At the hybrid DFT (HSE06) level, C interstitial near the nitrided SiO2/4H-SiC interface on the polar (0001) and (000-1) faces (0.6 Å into the amorphous SiO2 from interface 2, the C face, (000-1), of 4H-SiC against nitrided SiO2, bonded to 1 N + 1 O + 1 Si at charge +2, bonded to 1 N + 1 O + 2 Si at charge -2) (remark: one site in one model; one charge is only metastable; includes a wider rearrangement of the stack; its depth differs with its charge; this method missed its lab check) shows a (+1/0) charge transition level above the VBM of 4H-SiC of -0.58 eV, an E_CBM − ε(+1/0) in 4H-SiC of 3.72 eV, a thermodynamic charge-state transition energy (+1/0) measured from the valence band top of amorphous SiO2 of 1.69 eV and a (+1/0) charge transition level below the CBM of amorphous SiO2 of 5.78 eV.